compound & space group & case & functional & result \\
\hline
L12 Ni3Ge & Pm-3m & +0.8% uniaxial strain along [111] & HSE & calculated E$_{gap}$ 0.00 eV \\
CaCuF$_{6}$ & R$\bar{3}$ & - & MS1 & near-E$_{F}$ spin polarization 100 %; maximum local spin moment 0.655 μB \\
Zn4TaNbN6 & C2 & - & HISS & compression modulus 178 GPa \\
ordered MgCl$_{1.5}$Br$_{0.5}$ & Pmm2 & - & rVV10 & G$_{H}$ 7.43 GPa; Hill-averaged Young's modulus 19.67 GPa; VRH Poisson's ratio 0.323 \\
Y2GaAlN4 & I-4 & - & GGA-PBEsol & volume per atom 12.8 Å³/atom \\
Ga$_{5}$PAs$_{3}$Sb & R3m & - & GFN1-xTB (tight binding) & volume per atom 24.7 Å³/atom \\
MnNi2Al & Fm-3m & - & PET-OMat-S (machine-learned potential) & volume per atom 12.0 Å³/atom \\
TaNbAsBi & Pmm2 & - & vdW-DF3-opt1 & formation energy per atom -0.05 eV atom⁻¹ \\
YCu$_{3}$AgZn$_{2}$ & Fmm2 & - & GGA-PBEsol & formation energy per atom -0.21 eV atom⁻¹ \\
Ga$_{2}$AlBN$_{4}$ & P$\bar{4}$2m & - & GGA-PBEsol & electron effective mass m* 0.29 m₀ \\
YTiZr & P3m1 & lattice parameters set to YScZr values & PBEsol+DMFT & maximum PM-phase persistent d-shell moment 0.439 μB; largest instantaneous d-shell moment m$_{inst}$ 1.727 μB; quasiparticle mass enhancement factor m*/m$_{b}$ 1.194 \\
ZnHg3S4 & R3m & - & B3LYP & calculated lowest direct bandgap 1.062 eV \\
Au$_{4}$Al$_{2}$Sn$_{3}$BiSb$_{2}$ & I$\bar{4}$2m & lattice parameters set to Au$_{4}$In$_{2}$Sn$_{3}$BiSb$_{2}$ values & MACE-MPA-0 (machine-learned potential) & lowest optical phonon frequency at Γ (imaginary shown as negative) 19.15 cm-1 \\
Cu3Si & P63/mmc & - & HSE & calculated E$_{gap}$ 0.00 eV \\
La2Zr2O7 & C2/m & on the lattice of Y2Zr2O7 & DD-RSH-CAM & calculated E$_{gap}$ 6.89 eV \\
TlCu$_{2}$Bi & Pmmn & - & N12 & calculated E$_{gap}$ 0.00 eV \\